Simulation summary

hydroxylated monoclinic HfO2 (-111) with terminal and bridging OH densities of 2.3 and 2.3 nm⁻², recoil ejection of O from the surface, O sitting 1.75 Å below the top atom, 3-fold coordinated to substrate Hf, one run after a 10.97 eV kick straight out along the normal, lateral cell area 1.31 nm², 0 K; r2SCAN molecular dynamics; peak retarding force on the recoiling oxygen atom: 5.55 eV/Å; outward normal displacement of O at peak force: 1.07 Å; emission angle with respect to the normal at the moment the oxygen escapes the surface: 12 degrees; lateral kinetic energy of the O atom as it clears the surface: 0.05 eV; total kinetic energy of the slab atoms at the moment the O comes clear: 0.38 eV; max. displacement in the slab as the O gets clear: 0.21 Å
Ir(111), with a quarter layer of O in fcc hollows (2×2), recoil ejection of O from the surface, single trajectory, topmost O bonded to 3 Ir atoms of the slab and given 4.96 eV of kinetic energy along the outward normal, 1.02 nm² supercell, T = 0 K; r2SCAN molecular dynamics; peak retarding force on the recoiling oxygen atom: 4.43 eV/Å; outward normal displacement of O at peak force: 0.62 Å; emission angle with respect to the normal at the moment the oxygen escapes the surface: 5 degrees; lateral kinetic energy of the O atom as it clears the surface: 0.00 eV; total kinetic energy of the slab atoms at the moment the O comes clear: 0.18 eV; max. displacement in the slab as the O gets clear: 0.10 Å
surface obtained by adding 14.5 O atoms per nm² to bare Al(111), recoil ejection of O from the surface, single trajectory, topmost O bonded to 3 Al atoms of the slab and given 11.43 eV of kinetic energy along the outward normal, 0.83 nm² supercell, T = 0 K; r2SCAN molecular dynamics; peak retarding force on the recoiling oxygen atom: 6.52 eV/Å; outward normal displacement of O at peak force: 0.89 Å; emission angle with respect to the normal at the moment the oxygen escapes the surface: 1 degrees; lateral kinetic energy of the O atom as it clears the surface: 0.00 eV; total kinetic energy of the slab atoms at the moment the O comes clear: 0.88 eV; max. displacement in the slab as the O gets clear: 0.56 Å